At the HSE06 level, a (010)-oriented CdGe2O5 surface [#2] (9.9 Å film) shows a mean distance to the closest neighbouring atom of 1.795 Å, a film thickness measured between the outermost atomic centers of 9.516 Å and a minimum atomic pair distance r_min of 1.692 Å.

At the HSE06 level, a (110)-oriented CaBiO2I surface [#63] (20.9 Å film) shows a mean distance to the closest neighbouring atom of 2.454 Å, a film thickness measured between the outermost atomic centers of 20.02 Å and a minimum atomic pair distance r_min of 2.141 Å.

At the r²SCAN level, a (10-10)-oriented Ru3CuAl2 surface [#164] (14.5 Å film) shows a mean distance to the closest neighbouring atom of 2.499 Å, a film thickness measured between the outermost atomic centers of 13.10 Å and a minimum atomic pair distance r_min of 2.430 Å.

At the r²SCAN level, a (010)-oriented VMo4 surface [#12] (4.4 Å film) shows a mean distance to the closest neighbouring atom of 2.494 Å, a film thickness measured between the outermost atomic centers of 2.080 Å and a minimum atomic pair distance r_min of 2.461 Å.

At the r²SCAN level, a (0001)-oriented IrPt3Sb8 surface [#148] (11.2 Å film) shows a mean distance to the closest neighbouring atom of 2.670 Å, a film thickness measured between the outermost atomic centers of 9.671 Å and a minimum atomic pair distance r_min of 2.642 Å.

According to r²SCAN, a (100)-oriented ordered Cs0.5Rb0.5BiS2 surface [#5] (19.6 Å film) has a mean distance to the closest neighbouring atom of 2.747 Å, a film thickness measured between the outermost atomic centers of 18.39 Å and a minimum atomic pair distance r_min of 2.533 Å.

According to r²SCAN, a (100)-oriented ZrTi4Ir surface [#12] (4.0 Å film) has a mean distance to the closest neighbouring atom of 2.599 Å, a film thickness measured between the outermost atomic centers of 2.308 Å and a minimum atomic pair distance r_min of 2.576 Å.

According to r²SCAN, a (010)-oriented In2SnTeO8 surface [#65] (10.5 Å film) has a mean distance to the closest neighbouring atom of 1.980 Å, a film thickness measured between the outermost atomic centers of 9.558 Å and a minimum atomic pair distance r_min of 1.899 Å.

According to PBEsol, a (110)-oriented MnCo4Al5 surface [#123] (6.0 Å film) has a mean distance to the closest neighbouring atom of 2.412 Å, a film thickness measured between the outermost atomic centers of 4.201 Å and a minimum atomic pair distance r_min of 2.353 Å.

According to PBEsol, a (110)-cut slab of ZrPd2In (about 9 Å thick, with Sn for the outermost In) has a mean distance to the closest neighbouring atom of 2.755 Å, a vertical distance between the top and bottom atoms of 7.095 Å and a nearest-neighbor distance between a substituted site and the rest of the film of 2.852 Å.

According to PBEsol, the (11-20) surface of Pb2CGe [R3m] (6.1 Å film) has a mean distance to the closest neighbouring atom of 2.185 Å, a film thickness measured between the outermost atomic centers of 5.427 Å and a minimum atomic pair distance r_min of 1.307 Å.

According to HSE06, a (001)-oriented ordered BaSe0.5Te0.5 surface [#59] (9.6 Å film) has a mean distance to the closest neighbouring atom of 3.293 Å, a film thickness measured between the outermost atomic centers of 7.224 Å and a minimum atomic pair distance r_min of 3.190 Å.